Calculated properties

We ran DD-RSH-CAM on an Au interstitial in Bi$_3$SbTe$_6$ [R-3m, rhombohedral] (an ordered alloy) (remark: a lower state may be missing; this method missed its lab check) and found that its highest stable charge is 1 e and its lowest stable charge is 0.00 e.

We ran HSE06 on interstitial Al in alpha-MoO3 [Pnma] (remark: a lower state may be missing; this method missed its lab check) and found that its highest stable charge is 3 e and its lowest stable charge is 0.00 e.

When Ir on Al's site in In3AlAs4 [P-43m] (an ordered alloy) is calculated with HSE06 (remark: a charge may not be stable), the highest stable charge is 2 e.

When P on Ga's site in GaAlSb2 [P-4m2] (an ordered alloy) is calculated with DD-RSH-CAM (remark: a charge may not be stable), the highest stable charge is 2 e.

We ran r2SCAN with HSE06 band edges on substitutional Cd on the Al site in Al$_3$InP$_4$ [P-43m, cubic] (an ordered alloy) (remark: a further charge may be stable; this method missed its lab check) and found that its highest stable charge is 0.00 e and its lowest stable charge is -1 e.

When substitutional Br on the O site in rhombohedral YOF is calculated with DD-RSH-CAM (remark: the carriers may be the host's own; a further charge may be stable; this method missed its lab check), the highest stable charge is 1 e.

We ran r2SCAN+rVV10 with HSE06 band edges on substitutional Bi on the Sb site in stibnite Sb$_2$S$_3$ [Pnma, orthorhombic] (on the 4c site with 6 S neighbours at a mean 2.84 Å) (remark: a charge may not be stable; a lower state may be missing; a further charge may be stable) and found that its highest stable charge is 2 e.

We ran r2SCAN with HSE06 band edges on an O interstitial in Zn$_3$MgSe$_4$ [P-43m, cubic] (an ordered alloy) (remark: a lower state may be missing) and found that its highest stable charge is 1 e and its lowest stable charge is -2 e.

When interstitial O in orthorhombic Sb2Se3 [Pnma] is calculated with DD-RSH-CAM (remark: a lower state may be missing; this method missed its lab check), the highest stable charge is 2 e and the lowest stable charge is -2 e.

We ran DD-RSH-CAM on substitutional Se on the Sb site in GaSb (remark: a further charge may be stable; this method missed its lab check) and found that its highest stable charge is 1 e and its lowest stable charge is 0.00 e.

We ran HSE06 on substitutional Be on the Hf site in CdI2-type HfS$_2$ (remark: a further charge may be stable) and found that its highest stable charge is 0.00 e and its lowest stable charge is -2 e.

When Be on Mo's site in 2H-MoTe2 [P63/mmc] is calculated with r2SCAN+rVV10 with HSE06 band edges (remark: a further charge may be stable), the highest stable charge is 1 e and the lowest stable charge is -2 e.

We ran HSE06 on a Mg interstitial in Al$_3$InAs$_4$ [P-43m, cubic] (an ordered alloy) (remark: a further charge may be stable; a lower state may be missing; this method missed its lab check) and found that its highest stable charge is 2 e.

We ran r2SCAN with HSE06 band edges on Ir on Zn's site in MgZn7Se8 [F-43m] (an ordered alloy, on the 4b site with 4 Se neighbours at a mean 2.47 Å) and found that its highest stable charge is 2 e and its lowest stable charge is -1 e.

We ran DD-RSH-CAM on a P interstitial in Ge$_4$SeS$_3$ [P-1, triclinic] (an ordered alloy) (remark: a lower state may be missing; a charge may not be stable; a further charge may be stable; this method missed its lab check) and found that its highest stable charge is 3 e.

We ran HSE06 on substitutional Co on the Ti site in TiZrPb$_2$O$_6$ [R3m, rhombohedral] (remark: a further charge may be stable; this method missed its lab check) and found that its highest stable charge is 3 e and its lowest stable charge is -2 e.

When interstitial Li in Ga7AlAs8 [F-43m] (an ordered alloy) is calculated with DD-RSH-CAM (remark: a lower state may be missing; this method missed its lab check), the highest stable charge is 1 e and the lowest stable charge is 0.00 e.

We ran HSE06 on interstitial Ar in In4AsP3 [P-43m] (an ordered alloy) (remark: the carriers may be the host's own; a lower state may be missing; a charge may not be stable; this method missed its lab check) and found that its highest stable charge is 2 e and its lowest stable charge is 0.00 e.

When substitutional Be on the Al site in Al$_4$Sb$_3$As [P-43m, cubic] (an ordered alloy) is calculated with HSE06 (remark: not checked against measurements), the highest stable charge is 0.00 e and the lowest stable charge is -1 e.

When In on Zn's site in MgZnO2 [Pmc21] (an ordered alloy) is calculated with DD-RSH-CAM (remark: a lower state may be missing; a further charge may be stable; this method missed its lab check), the highest stable charge is 1 e and the lowest stable charge is 0.00 e.

When N on S's site in Zn4SeS3 [P-43m] (an ordered alloy) is calculated with DD-RSH-CAM (remark: a charge may not be stable; this method missed its lab check), the highest stable charge is 3 e.

When substitutional Sb on the Ge site in Ge$_4$Se$_3$S [P-1, triclinic] (an ordered alloy, on the 2i site with 1 S + 2 Se neighbours at a mean 2.53 Å) is calculated with r2SCAN+rVV10 with HSE06 band edges (remark: this method missed its lab check), the highest stable charge is 1 e and the lowest stable charge is -1 e.

We ran DD-RSH-CAM on Pb on Ga's site in GaAl7N8 [Cm] (an ordered alloy) (remark: this method missed its lab check) and found that its highest stable charge is 1 e and its lowest stable charge is -1 e.

When Ca on Ga's site in alpha-Ga2O3 [R-3c] is calculated with r2SCAN with HSE06 band edges (remark: a further charge may be stable; this method missed its lab check), the highest stable charge is 1 e and the lowest stable charge is -1 e.

When substitutional Cu on the Si site in Si$_2$CN$_4$ [Aea2, orthorhombic] is calculated with r2SCAN with HSE06 band edges (remark: this method missed its lab check), the highest stable charge is 2 e.

When substitutional K on the Al site in Al$_3$GaP$_4$ [P-43m, cubic] (an ordered alloy) is calculated with DD-RSH-CAM (remark: a charge may not be stable), the highest stable charge is 3 e.

We ran HSE06 on an Ag interstitial in ZrHfO$_4$ [Cmmm, orthorhombic] (remark: a further charge may be stable; a lower state may be missing; the carriers may be the host's own; this method missed its lab check) and found that its highest stable charge is 3 e and its lowest stable charge is -1 e.

We ran HSE06 on a Pd interstitial in ZnSe (remark: a lower state may be missing; a further charge may be stable; this method missed its lab check) and found that its highest stable charge is 1 e and its lowest stable charge is 0.00 e.

We ran r2SCAN with HSE06 band edges on substitutional Nb on the Li site in LiNbO3-type TaLiO$_3$ and found that its highest stable charge is 4 e and its lowest stable charge is -2 e.

We ran DD-RSH-CAM on substitutional Ca on the Ge site in cristobalite-like GeSe$_2$ [I-42d, tetragonal] (remark: a further charge may be stable) and found that its highest stable charge is 0.00 e and its lowest stable charge is -2 e.

When vanadium (V, which isn't a vacancy) on Cu's site in Cu2O [Pn-3m] is calculated with r2SCAN with HSE06 band edges (remark: this method missed its lab check), the highest stable charge is 2 e and the lowest stable charge is -1 e.

When substitutional Ni on the Ti site in tetragonal perovskite TiBaO$_3$ is calculated with r2SCAN with HSE06 band edges (remark: the perfect host is probably unstable at 0 K; a further charge may be stable; a lower state may be missing; this method missed its lab check), the highest stable charge is 2 e.